Relaxed structures from a DFT study of S on C's site at the Si core of the basal 90° Shockley partial in SiC (P63mc)

They can include metastable forms and reference structures, such as a clean host or a free molecule. Learned potentials proposed many of the starting structures, and made any amorphous part.

The defect in the dipole's cell (C447SSi448), relaxed in r2SCAN:
896
Lattice="19.5304 -20.1947 -1.4829 17.7455 20.1947 1.5496 0 0 12.3107" pbc="T T T"
C 7.016 -2.983 -0.083
Si 5.341 -2.255 -0.101
C 19.122 -17.965 -0.02
Si 20.917 -17.341 -0.026
C 15.704 -15.415 0.001
C 20.994 -15.448 -0.004
Si 17.474 -14.794 0.002
Si 22.785 -14.823 0
C 17.506 -12.903 0.019
C 22.82 -12.918 0.024
Si 15.741 -12.272 0.021
Si 21.046 -12.283 0.023
Si 26.391 -12.311 0.046
C 10.429 -10.421 0.026
C 15.737 -10.394 0.036
C 21.052 -10.39 0.039
Si 13.962 -9.78 0.036
Si 19.271 -9.758 0.041
Si 24.617 -9.743 0.047
C 8.648 -7.959 0.005
Si 10.419 -7.362 0.038
C 31.822 -5.335 0.049
Si 6.939 -4.857 -0.032
Si 28.154 -4.534 0.042
C 33.789 -2.811 0.026
C 26.398 -10.393 0.051
C 13.938 -7.901 0.051
C 19.245 -7.864 0.057
C 24.61 -7.827 0.058
C 29.97 -7.822 0.052
Si 15.692 -7.259 0.059
Si 21.015 -7.23 0.06
Si 26.39 -7.167 0.061
C 10.411 -5.512 0.061
C 15.638 -5.376 0.081
C 20.956 -5.341 0.077
C 26.371 -5.247 0.068
Si 12.136 -4.822 0.082
Si 17.384 -4.727 0.083
Si 22.722 -4.692 0.081
C 12.081 -2.936 0.128
C 17.266 -2.836 0.103
C 22.594 -2.802 0.103
C 28.066 -2.556 0.068
Si 15.473 -2.219 0.116
Si 20.773 -2.186 0.1
Si 26.126 -2.071 0.135
C 15.245 -0.334 0.143
C 20.548 -0.305 0.115
Si 18.752 0.321 0.113
Si 24.007 0.355 0.132
Si 10.32 -2.41 0.154
Si 32.11 -2.064 0.192
C 25.753 -0.247 0.212
Si 13.422 0.278 0.193
C 9.896 -0.576 0.451
C 8.311 -0.56 1.102
Si 7.893 -2.394 1.442
C 2.943 -0.318 1.42
C 29.733 -0.182 1.441
Si 4.769 0.293 1.369
C 4.947 2.185 1.434
Si 6.785 2.769 1.44
Si 18.263 -17.326 1.523
C 23.665 -15.469 1.535
C 18.341 -15.436 1.538
Si 14.841 -14.77 1.542
Si 20.12 -14.808 1.539
Si 7.768 -7.357 1.538
C 7.781 -5.5 1.522
C 4.446 -2.878 1.45
Si 2.727 -2.214 1.457
Si 29.201 -2.007 1.529
C 34.916 -0.285 1.522
Si 36.712 0.341 1.521
Si 31.464 0.417 1.515
C 31.615 2.295 1.535
Si 33.382 2.896 1.538
C 6.825 4.679 1.495
Si 10.427 10.437 1.545
C 15.803 12.311 1.533
C 21.103 12.278 1.535
Si 12.247 12.947 1.543
Si 17.591 12.929 1.53
Si 22.875 12.88 1.535
C 17.651 14.824 1.511
C 22.912 14.759 1.513
Si 19.445 15.45 1.505
Si 14.115 15.48 1.516
C 19.568 17.348 1.475
Si 17.832 18 1.481
C 14.863 -12.889 1.557
C 20.157 -12.91 1.558
C 25.492 -12.942 1.577
Si 13.094 -12.271 1.559
Si 18.388 -12.279 1.561
Si 23.716 -12.291 1.568
C 13.089 -10.405 1.571
C 18.389 -10.392 1.577
C 23.725 -10.386 1.582
Si 11.312 -9.811 1.568
Si 16.613 -9.763 1.578
Si 21.94 -9.753 1.582
Si 27.29 -9.74 1.592
C 11.3 -7.949 1.577
C 16.584 -7.875 1.595
C 21.922 -7.851 1.597
C 27.295 -7.809 1.595
Si 13.051 -7.3 1.592
Si 18.347 -7.242 1.599
Si 23.698 -7.208 1.6
Si 29.074 -7.157 1.589
C 13.015 -5.426 1.617
C 18.286 -5.356 1.618
C 23.651 -5.315 1.615
C 29.09 -5.211 1.575
Si 9.543 -4.922 1.601
Si 14.747 -4.753 1.624
Si 20.043 -4.713 1.62
Si 30.924 -4.655 1.582
Si 25.426 -4.643 1.623
C 19.917 -2.823 1.638
C 31.019 -2.752 1.569
Si 18.112 -2.202 1.642
Si 23.454 -2.155 1.649
Si 34.721 -2.177 1.565
C 10.51 2.085 1.646
C 15.932 2.202 1.642
C 21.245 2.227 1.625
C 26.452 2.37 1.613
Si 12.303 2.769 1.643
Si 17.697 2.836 1.628
Si 22.992 2.865 1.617
Si 28.174 3.033 1.554
C 12.237 4.674 1.601
C 17.613 4.726 1.602
C 22.923 4.751 1.595
C 28.185 4.879 1.561
Si 8.63 5.289 1.56
Si 14.021 5.331 1.598
Si 19.38 5.361 1.597
Si 24.674 5.401 1.579
Si 29.954 5.455 1.555
C 8.638 7.223 1.554
C 13.992 7.241 1.576
C 19.34 7.255 1.577
C 24.648 7.28 1.57
C 29.959 7.323 1.567
Si 12.205 7.864 1.568
Si 17.561 7.876 1.574
Si 22.875 7.881 1.573
Si 28.18 7.914 1.568
C 12.207 9.78 1.552
C 17.552 9.77 1.556
C 22.86 9.756 1.56
Si 15.78 10.405 1.551
Si 21.093 10.389 1.554
Si 26.398 10.371 1.565
C 9.559 -3.091 1.665
C 14.644 -2.86 1.653
C 25.3 -2.76 1.666
Si 12.863 -2.261 1.676
C 17.903 -0.317 1.655
C 23.188 -0.282 1.676
Si 16.096 0.308 1.673
Si 21.4 0.335 1.654
Si 26.684 0.509 1.716
C 12.571 -0.378 1.758
Si 10.704 0.185 1.889
Si 7.498 0.206 2.749
C 5.627 -0.361 2.879
Si 28.854 0.545 2.908
Si 6.939 -4.858 3.046
C 7.016 -2.983 2.994
Si 5.341 -2.255 2.977
C 32.294 -0.256 3.044
Si 2.091 0.324 2.97
C 7.69 2.106 2.969
C 2.254 2.215 2.991
Si 4.067 2.829 2.982
Si 5.936 5.336 3.036
C 20.295 14.804 3.048
Si 22.077 15.418 3.043
Si 16.793 15.463 3.049
C 16.927 17.36 3.031
C 19.12 -17.966 3.059
Si 20.916 -17.341 3.052
C 15.7 -15.419 3.077
C 20.994 -15.449 3.074
Si 17.471 -14.797 3.079
Si 22.784 -14.823 3.078
C 17.505 -12.905 3.096
C 22.819 -12.919 3.101
Si 15.74 -12.273 3.099
Si 21.045 -12.283 3.101
Si 26.391 -12.31 3.123
C 10.429 -10.419 3.104
C 15.737 -10.395 3.114
C 21.052 -10.39 3.117
C 26.4 -10.391 3.127
Si 13.962 -9.78 3.114
Si 19.271 -9.758 3.119
Si 24.619 -9.743 3.124
C 8.647 -7.959 3.083
C 13.938 -7.902 3.129
C 19.245 -7.864 3.135
C 24.614 -7.827 3.136
C 29.972 -7.815 3.129
Si 10.419 -7.362 3.116
Si 15.692 -7.259 3.137
Si 21.016 -7.23 3.138
Si 26.396 -7.168 3.138
C 10.41 -5.512 3.139
C 31.819 -5.314 3.114
C 26.381 -5.25 3.147
Si 28.176 -4.555 3.119
C 33.757 -2.809 3.089
C 28.177 -2.588 3.095
Si 31.989 -2.135 3.106
Si 34.074 0.358 3.063
C 34.228 2.246 3.073
C 29.027 2.405 3.072
Si 9.547 2.693 3.138
Si 25.581 2.944 3.144
Si 30.777 2.955 3.075
C 9.53 4.629 3.117
C 14.934 4.711 3.143
C 20.276 4.735 3.138
C 25.553 4.815 3.125
C 30.823 4.826 3.09
Si 11.322 5.298 3.13
Si 16.71 5.352 3.137
Si 22.035 5.372 3.131
Si 27.302 5.464 3.101
C 11.312 7.223 3.109
C 16.672 7.252 3.116
C 21.998 7.26 3.115
C 27.296 7.325 3.107
Si 9.532 7.868 3.094
Si 14.887 7.871 3.112
Si 20.224 7.877 3.113
Si 25.521 7.9 3.109
C 9.537 9.793 3.083
C 14.885 9.772 3.093
C 20.21 9.763 3.096
C 25.511 9.764 3.104
Si 13.108 10.411 3.091
Si 18.442 10.4 3.091
Si 23.74 10.377 3.097
C 13.132 12.323 3.08
C 18.461 12.297 3.072
C 23.74 12.252 3.079
Si 14.927 12.941 3.072
Si 20.24 12.913 3.07
C 14.983 14.84 3.055
C 15.637 -5.376 3.158
C 20.957 -5.341 3.155
Si 12.136 -4.822 3.16
Si 17.383 -4.728 3.16
Si 22.724 -4.691 3.158
C 12.081 -2.936 3.206
C 17.264 -2.836 3.179
C 22.594 -2.802 3.182
Si 10.32 -2.41 3.232
Si 15.472 -2.219 3.193
Si 20.773 -2.188 3.179
Si 26.204 -2.061 3.179
C 15.243 -0.334 3.22
C 20.556 -0.305 3.191
Si 18.756 0.321 3.19
Si 24.049 0.36 3.21
C 13.241 2.171 3.194
C 18.6 2.215 3.169
C 23.869 2.253 3.161
Si 15.016 2.818 3.176
Si 20.356 2.847 3.16
C 25.847 -0.217 3.267
Si 13.421 0.278 3.27
C 9.896 -0.576 3.529
C 8.311 -0.56 4.179
Si 4.771 0.293 4.447
C 4.448 -2.879 4.529
Si 7.893 -2.394 4.52
Si 2.73 -2.214 4.535
C 2.945 -0.318 4.499
C 29.673 -0.19 4.47
C 4.947 2.185 4.511
Si 6.785 2.769 4.518
C 18.028 19.893 4.54
Si 18.259 -17.327 4.599
C 23.665 -15.469 4.612
C 18.338 -15.438 4.615
Si 14.838 -14.773 4.618
Si 20.119 -14.809 4.616
C 14.861 -12.892 4.634
C 20.156 -12.911 4.636
Si 13.093 -12.273 4.637
Si 18.387 -12.28 4.638
Si 23.716 -12.291 4.645
C 13.088 -10.407 4.65
Si 11.312 -9.811 4.646
Si 7.768 -7.357 4.616
C 7.781 -5.5 4.599
C 31.008 -2.757 4.627
Si 34.692 -2.179 4.621
Si 29.21 -2.033 4.605
C 34.909 -0.288 4.603
Si 36.707 0.338 4.599
Si 31.439 0.398 4.555
C 31.604 2.284 4.604
Si 33.374 2.89 4.611
Si 28.171 3.021 4.615
C 6.825 4.679 4.573
C 28.183 4.87 4.631
Si 8.631 5.29 4.638
Si 29.951 5.454 4.63
C 8.639 7.224 4.632
C 29.957 7.322 4.645
Si 12.205 7.865 4.646
Si 28.18 7.918 4.646
C 12.206 9.781 4.63
C 17.553 9.77 4.634
C 22.858 9.759 4.638
Si 10.429 10.444 4.621
Si 15.78 10.405 4.63
Si 21.093 10.39 4.632
Si 26.397 10.371 4.643
C 15.804 12.309 4.613
C 21.102 12.278 4.612
Si 17.591 12.928 4.609
Si 22.875 12.881 4.613
Si 12.243 12.976 4.612
C 17.652 14.822 4.59
C 22.912 14.759 4.59
Si 19.446 15.449 4.583
Si 14.108 15.487 4.592
C 19.572 17.347 4.555
Si 17.836 17.998 4.564
C 25.492 -12.941 4.654
C 18.389 -10.393 4.654
C 23.726 -10.386 4.659
Si 16.612 -9.764 4.656
Si 21.941 -9.752 4.659
Si 27.291 -9.74 4.67
C 11.3 -7.949 4.655
C 16.584 -7.876 4.673
C 21.924 -7.85 4.674
C 27.296 -7.812 4.674
Si 13.051 -7.301 4.67
Si 18.346 -7.243 4.676
Si 23.702 -7.205 4.677
Si 29.076 -7.16 4.668
C 13.014 -5.427 4.695
C 18.284 -5.357 4.695
C 23.658 -5.309 4.691
C 29.093 -5.226 4.659
Si 9.543 -4.922 4.679
Si 14.746 -4.753 4.702
Si 20.041 -4.714 4.696
Si 30.925 -4.656 4.65
Si 25.437 -4.637 4.692
C 9.559 -3.091 4.742
C 14.644 -2.86 4.731
C 19.911 -2.824 4.711
C 25.339 -2.743 4.716
Si 18.109 -2.202 4.718
Si 23.469 -2.154 4.716
C 17.9 -0.317 4.728
C 23.21 -0.279 4.746
Si 16.094 0.308 4.748
Si 21.408 0.336 4.726
C 10.51 2.085 4.724
C 15.932 2.203 4.718
C 21.246 2.227 4.702
C 26.437 2.381 4.693
Si 12.303 2.77 4.721
Si 17.697 2.836 4.704
Si 22.989 2.867 4.696
C 12.237 4.674 4.678
C 17.613 4.726 4.679
C 22.923 4.753 4.674
Si 14.021 5.332 4.676
Si 19.381 5.361 4.673
Si 24.669 5.415 4.663
C 13.992 7.241 4.653
C 19.341 7.255 4.654
C 24.645 7.289 4.652
Si 17.561 7.877 4.652
Si 22.873 7.884 4.651
Si 12.863 -2.261 4.754
C 12.571 -0.378 4.836
Si 26.637 0.529 4.869
Si 10.704 0.185 4.967
Si 7.498 0.206 5.827
Si 28.829 0.551 5.939
C 5.628 -0.361 5.957
Si 2.091 0.324 6.047
C 7.69 2.106 6.047
C 19.118 -17.965 6.134
Si 20.915 -17.341 6.129
Si 6.939 -4.858 6.124
C 7.017 -2.984 6.072
Si 5.342 -2.256 6.055
Si 31.977 -2.136 6.132
C 32.255 -0.253 6.109
Si 34.053 0.359 6.132
C 2.254 2.215 6.068
C 34.22 2.245 6.148
C 29.014 2.398 6.138
Si 4.067 2.829 6.059
Si 30.77 2.951 6.142
Si 5.936 5.336 6.113
Si 14.924 12.944 6.148
Si 20.24 12.913 6.148
C 14.983 14.842 6.132
C 20.296 14.803 6.126
Si 22.078 15.418 6.121
Si 16.789 15.465 6.126
C 16.913 17.363 6.104
C 15.697 -15.419 6.154
C 20.993 -15.448 6.151
Si 17.47 -14.797 6.156
Si 22.784 -14.824 6.155
C 17.504 -12.905 6.174
C 22.819 -12.919 6.179
Si 15.739 -12.274 6.176
Si 21.045 -12.284 6.178
Si 26.391 -12.31 6.2
C 10.429 -10.423 6.182
C 15.736 -10.396 6.191
C 21.052 -10.39 6.194
C 26.4 -10.391 6.205
Si 13.962 -9.781 6.192
Si 19.271 -9.759 6.196
Si 24.618 -9.743 6.201
C 8.648 -7.959 6.161
C 13.938 -7.902 6.207
C 19.245 -7.864 6.212
C 24.613 -7.827 6.213
C 29.972 -7.815 6.21
Si 10.419 -7.362 6.194
Si 15.692 -7.259 6.214
Si 21.015 -7.23 6.215
Si 26.395 -7.169 6.214
C 10.411 -5.512 6.216
C 15.637 -5.376 6.236
C 20.956 -5.341 6.23
C 26.379 -5.251 6.224
C 31.816 -5.312 6.193
Si 12.136 -4.822 6.238
Si 17.383 -4.728 6.238
Si 22.722 -4.692 6.231
Si 28.172 -4.558 6.195
C 22.589 -2.803 6.242
C 33.749 -2.805 6.163
C 28.168 -2.59 6.172
Si 20.769 -2.187 6.247
C 18.598 2.215 6.245
C 23.863 2.255 6.244
Si 9.547 2.693 6.216
Si 20.353 2.848 6.237
Si 25.573 2.953 6.23
C 9.53 4.629 6.195
C 14.934 4.711 6.22
C 20.275 4.736 6.215
C 25.549 4.819 6.206
C 30.818 4.822 6.164
Si 11.322 5.298 6.208
Si 16.71 5.352 6.214
Si 22.034 5.374 6.21
Si 27.302 5.461 6.176
C 11.311 7.223 6.186
C 16.672 7.252 6.193
C 21.998 7.261 6.193
C 27.297 7.322 6.183
Si 9.533 7.87 6.171
Si 14.886 7.872 6.189
Si 20.223 7.878 6.191
Si 25.521 7.9 6.19
C 9.538 9.795 6.16
C 14.883 9.773 6.171
C 20.21 9.763 6.174
C 25.511 9.763 6.183
Si 13.107 10.417 6.166
Si 18.443 10.399 6.169
Si 23.74 10.377 6.175
C 13.129 12.332 6.152
C 18.462 12.296 6.15
C 23.74 12.252 6.157
C 12.081 -2.936 6.284
C 17.264 -2.836 6.257
Si 10.32 -2.41 6.31
Si 15.472 -2.219 6.271
Si 26.196 -2.069 6.258
C 15.243 -0.334 6.297
C 20.545 -0.305 6.255
Si 13.421 0.278 6.347
Si 18.751 0.322 6.26
Si 24.026 0.363 6.302
C 13.242 2.171 6.271
Si 15.016 2.818 6.253
C 25.824 -0.222 6.378
C 9.896 -0.576 6.606
C 8.311 -0.56 7.257
Si 4.77 0.293 7.525
C 4.446 -2.879 7.606
Si 7.893 -2.394 7.598
Si 2.727 -2.214 7.612
C 2.944 -0.318 7.576
C 29.606 -0.172 7.552
Si 31.399 0.417 7.617
C 4.947 2.185 7.589
Si 6.785 2.769 7.595
C 6.825 4.679 7.65
C 19.571 17.347 7.63
Si 17.835 17.998 7.633
C 18.027 19.893 7.617
Si 18.261 -17.323 7.675
C 23.665 -15.469 7.689
C 18.339 -15.436 7.692
Si 14.838 -14.773 7.697
Si 20.12 -14.808 7.693
C 14.861 -12.892 7.713
C 20.156 -12.91 7.713
C 25.492 -12.942 7.732
Si 13.092 -12.275 7.715
Si 18.387 -12.28 7.715
Si 23.715 -12.291 7.722
C 13.088 -10.408 7.727
C 18.389 -10.393 7.731
C 23.725 -10.386 7.736
Si 11.313 -9.813 7.724
Si 16.613 -9.764 7.733
Si 21.94 -9.753 7.736
Si 27.29 -9.741 7.747
C 11.3 -7.95 7.733
C 16.584 -7.875 7.75
Si 7.768 -7.358 7.694
Si 13.051 -7.301 7.748
Si 29.073 -7.158 7.747
C 7.781 -5.5 7.677
C 29.087 -5.213 7.743
Si 30.917 -4.653 7.72
C 31.001 -2.745 7.689
Si 34.714 -2.176 7.677
Si 29.173 -2.017 7.695
C 34.902 -0.284 7.672
Si 36.705 0.341 7.672
C 31.596 2.29 7.676
Si 33.37 2.892 7.685
Si 28.168 3.018 7.692
C 28.181 4.866 7.705
Si 8.631 5.29 7.715
Si 24.67 5.407 7.749
Si 29.95 5.448 7.709
C 8.639 7.224 7.709
C 13.992 7.241 7.731
C 19.34 7.255 7.732
C 24.647 7.284 7.734
C 29.957 7.318 7.723
Si 12.205 7.865 7.723
Si 17.561 7.877 7.729
Si 22.873 7.882 7.731
Si 28.18 7.913 7.725
C 12.206 9.781 7.705
C 17.553 9.77 7.711
C 22.859 9.757 7.716
Si 10.429 10.444 7.699
Si 15.78 10.405 7.706
Si 21.093 10.389 7.71
Si 26.398 10.371 7.721
C 15.804 12.31 7.689
C 21.103 12.278 7.691
Si 17.591 12.928 7.685
Si 22.875 12.88 7.691
Si 12.242 12.977 7.686
C 17.652 14.822 7.667
C 22.912 14.758 7.669
Si 19.445 15.449 7.66
Si 14.105 15.488 7.666
C 21.921 -7.852 7.751
C 27.294 -7.81 7.753
Si 18.346 -7.242 7.754
Si 23.697 -7.209 7.754
C 13.015 -5.427 7.772
C 18.285 -5.356 7.772
C 23.648 -5.316 7.767
Si 9.543 -4.922 7.757
Si 14.747 -4.753 7.78
Si 20.042 -4.713 7.773
Si 25.422 -4.645 7.764
C 9.559 -3.091 7.82
C 14.645 -2.86 7.809
C 19.916 -2.822 7.788
C 25.286 -2.76 7.765
Si 12.864 -2.261 7.832
Si 18.111 -2.201 7.795
Si 23.439 -2.155 7.781
C 17.902 -0.316 7.805
C 23.153 -0.282 7.808
Si 16.095 0.308 7.825
Si 21.38 0.335 7.795
C 10.51 2.085 7.802
C 15.932 2.203 7.796
C 21.239 2.228 7.78
C 26.436 2.373 7.768
Si 12.303 2.769 7.798
Si 17.696 2.836 7.782
Si 22.983 2.872 7.778
C 12.237 4.674 7.756
C 17.613 4.726 7.757
C 22.92 4.755 7.753
Si 14.021 5.332 7.753
Si 19.38 5.361 7.751
C 12.572 -0.378 7.914
Si 10.704 0.184 8.045
Si 26.569 0.521 7.987
Si 7.498 0.206 8.904
Si 32.096 -2.063 9.048
C 5.627 -0.361 9.035
C 7.016 -2.984 9.15
Si 5.341 -2.255 9.132
Si 2.09 0.324 9.123
Si 28.796 0.577 9.069
C 7.69 2.106 9.124
C 2.253 2.215 9.145
Si 4.066 2.829 9.136
C 19.119 -17.964 9.211
Si 20.916 -17.341 9.206
C 15.7 -15.418 9.233
C 20.994 -15.448 9.228
Si 17.472 -14.796 9.234
Si 22.785 -14.823 9.232
C 8.648 -7.959 9.239
Si 6.939 -4.858 9.201
C 33.778 -2.807 9.226
C 28.061 -2.565 9.215
C 32.254 -0.223 9.17
Si 34.062 0.375 9.204
C 34.222 2.253 9.223
C 29.017 2.415 9.211
Si 30.773 2.947 9.225
C 30.82 4.818 9.245
Si 5.936 5.335 9.19
Si 9.532 7.868 9.248
C 9.537 9.793 9.237
C 14.885 9.772 9.248
Si 13.108 10.411 9.24
Si 18.442 10.4 9.247
C 13.132 12.324 9.223
C 18.461 12.297 9.228
C 23.741 12.251 9.235
Si 14.926 12.942 9.223
Si 20.24 12.913 9.225
C 14.981 14.842 9.208
C 20.295 14.804 9.204
Si 22.077 15.418 9.199
Si 16.791 15.464 9.201
C 16.922 17.362 9.176
C 17.505 -12.904 9.251
C 22.82 -12.918 9.256
Si 15.74 -12.273 9.253
Si 21.046 -12.283 9.256
Si 26.391 -12.311 9.277
C 10.429 -10.423 9.259
C 15.737 -10.395 9.268
C 21.052 -10.39 9.272
C 26.398 -10.393 9.282
Si 13.962 -9.78 9.269
Si 19.271 -9.758 9.274
Si 24.617 -9.744 9.279
C 13.938 -7.902 9.284
C 19.245 -7.864 9.29
C 24.61 -7.828 9.29
C 29.97 -7.821 9.286
Si 10.419 -7.362 9.271
Si 15.692 -7.259 9.292
Si 21.015 -7.23 9.293
Si 26.389 -7.168 9.291
C 10.411 -5.512 9.294
C 15.638 -5.376 9.314
C 20.955 -5.341 9.309
C 31.818 -5.332 9.258
C 26.369 -5.248 9.302
Si 12.136 -4.822 9.315
Si 17.384 -4.727 9.315
Si 22.721 -4.692 9.311
Si 28.152 -4.536 9.277
C 17.266 -2.835 9.335
C 22.591 -2.801 9.327
Si 15.474 -2.219 9.349
Si 20.77 -2.185 9.329
Si 26.107 -2.065 9.298
C 20.542 -0.304 9.339
Si 18.749 0.322 9.342
C 13.242 2.171 9.349
C 18.595 2.215 9.324
C 23.855 2.257 9.321
Si 9.547 2.693 9.293
Si 15.016 2.818 9.331
Si 20.35 2.848 9.316
Si 25.589 2.916 9.323
C 9.53 4.629 9.272
C 14.934 4.711 9.298
C 20.273 4.735 9.294
C 25.555 4.795 9.292
Si 11.322 5.298 9.285
Si 16.71 5.352 9.292
Si 22.032 5.374 9.29
Si 27.304 5.448 9.259
C 11.312 7.223 9.264
C 16.672 7.251 9.271
C 21.997 7.261 9.271
C 27.297 7.313 9.262
Si 14.887 7.871 9.267
Si 20.223 7.877 9.269
Si 25.523 7.898 9.269
C 20.21 9.763 9.252
C 25.512 9.762 9.261
Si 23.741 10.376 9.253
C 12.081 -2.936 9.361
Si 10.32 -2.41 9.387
C 15.245 -0.333 9.375
C 25.681 -0.241 9.402
Si 13.422 0.278 9.425
Si 23.959 0.365 9.359
C 9.896 -0.575 9.684
C 8.311 -0.56 10.335
Si 4.77 0.293 10.602
C 4.446 -2.879 10.684
Si 7.893 -2.394 10.675
Si 2.727 -2.214 10.689
C 2.943 -0.318 10.652
C 34.9 -0.279 10.746
C 29.616 -0.089 10.681
Si 36.707 0.342 10.748
Si 31.413 0.399 10.736
C 4.947 2.185 10.666
Si 6.785 2.769 10.673
C 6.825 4.679 10.728
C 17.651 14.824 10.745
C 22.912 14.758 10.746
Si 19.445 15.45 10.738
Si 14.111 15.483 10.742
C 19.568 17.348 10.709
Si 17.831 18 10.712
C 18.024 19.894 10.691
Si 18.265 -17.322 10.755
C 23.665 -15.469 10.767
C 18.341 -15.434 10.77
Si 14.844 -14.767 10.776
Si 20.121 -14.807 10.771
C 14.864 -12.888 10.79
C 20.157 -12.91 10.791
C 25.492 -12.942 10.81
Si 13.094 -12.273 10.791
Si 18.388 -12.279 10.793
Si 23.716 -12.291 10.801
C 13.089 -10.407 10.804
C 18.389 -10.392 10.809
C 23.725 -10.386 10.814
Si 11.313 -9.812 10.801
Si 16.613 -9.763 10.811
Si 21.94 -9.753 10.814
Si 27.285 -9.747 10.825
C 11.3 -7.949 10.81
C 16.584 -7.875 10.828
C 21.921 -7.851 10.829
C 27.283 -7.819 10.829
Si 7.768 -7.357 10.771
Si 13.051 -7.3 10.825
Si 18.346 -7.242 10.832
Si 23.697 -7.207 10.832
Si 29.057 -7.186 10.824
C 7.781 -5.5 10.755
C 23.648 -5.314 10.846
C 29.068 -5.239 10.816
Si 9.543 -4.922 10.834
Si 30.908 -4.867 10.81
Si 25.42 -4.639 10.848
S 30.919 -2.688 10.789
Si 34.699 -2.166 10.774
Si 28.401 -1.541 10.778
C 26.487 2.263 10.84
C 31.604 2.28 10.763
Si 33.374 2.892 10.767
Si 28.181 2.992 10.785
C 12.237 4.674 10.834
C 17.612 4.726 10.835
C 22.919 4.754 10.831
C 28.183 4.85 10.789
Si 8.63 5.289 10.793
Si 14.021 5.331 10.831
Si 19.379 5.361 10.83
Si 24.67 5.405 10.822
Si 29.951 5.444 10.789
C 8.638 7.223 10.787
C 13.992 7.241 10.809
C 19.34 7.255 10.81
C 24.646 7.283 10.808
C 29.956 7.315 10.801
Si 12.205 7.864 10.801
Si 17.561 7.876 10.807
Si 22.873 7.882 10.808
Si 28.18 7.911 10.802
C 12.207 9.78 10.783
C 17.552 9.77 10.789
C 22.859 9.757 10.793
Si 10.427 10.437 10.776
Si 15.78 10.405 10.784
Si 21.093 10.389 10.787
Si 26.398 10.371 10.799
C 15.803 12.311 10.767
C 21.103 12.278 10.768
Si 12.246 12.948 10.755
Si 17.591 12.929 10.763
Si 22.876 12.88 10.769
C 13.015 -5.426 10.85
C 18.286 -5.356 10.85
Si 14.747 -4.753 10.857
Si 20.043 -4.713 10.852
C 9.558 -3.091 10.898
C 14.645 -2.86 10.887
C 19.917 -2.821 10.869
C 25.301 -2.751 10.871
Si 12.864 -2.261 10.91
Si 18.113 -2.201 10.875
Si 23.446 -2.153 10.872
C 17.903 -0.316 10.887
C 23.155 -0.283 10.902
Si 16.096 0.308 10.905
Si 21.381 0.335 10.884
C 10.51 2.085 10.879
C 15.931 2.202 10.874
C 21.237 2.228 10.859
Si 12.303 2.769 10.876
Si 17.696 2.836 10.861
Si 22.982 2.869 10.856
C 12.572 -0.378 10.992
Si 26.623 0.308 10.966
Si 10.704 0.184 11.123
Si 7.498 0.206 11.982
C 5.627 -0.361 12.112
Si 2.09 0.324 12.201
C 7.69 2.106 12.202
C 2.254 2.215 12.223
Si 4.066 2.829 12.214
C 32.296 -0.229 12.285
Si 34.083 0.374 12.293
Si 28.846 0.596 12.294
C 34.229 2.254 12.305
C 29.038 2.44 12.327
Si 30.786 2.959 12.311
C 9.53 4.629 12.35
C 25.559 4.786 12.348
C 30.83 4.829 12.324
Si 5.936 5.335 12.268
Si 27.305 5.45 12.332
C 11.312 7.223 12.342
C 16.672 7.251 12.349
C 21.997 7.26 12.349
C 27.297 7.315 12.338
Si 9.531 7.867 12.327
Si 14.887 7.87 12.345
Si 20.223 7.877 12.346
Si 25.523 7.898 12.343
C 9.535 9.792 12.316
C 14.884 9.772 12.326
C 20.21 9.763 12.329
C 25.512 9.762 12.338
Si 13.108 10.41 12.321
Si 18.442 10.4 12.324
Si 23.741 10.376 12.33
C 13.129 12.326 12.306
C 18.461 12.297 12.305
C 23.741 12.252 12.312
Si 14.925 12.942 12.303
Si 20.24 12.913 12.303
C 14.981 14.847 12.286
C 20.295 14.804 12.281
Si 22.077 15.418 12.276
Si 16.791 15.467 12.28
C 16.911 17.366 12.257
C 13.242 2.171 12.427
C 18.597 2.215 12.403
C 23.866 2.248 12.39
Si 9.547 2.693 12.371
Si 15.016 2.818 12.409
Si 20.352 2.848 12.395
Si 25.601 2.9 12.369
C 14.934 4.711 12.376
C 20.273 4.735 12.372
Si 11.322 5.297 12.363
Si 16.71 5.351 12.37
Si 22.033 5.373 12.366
C 18.024 19.895 13.769
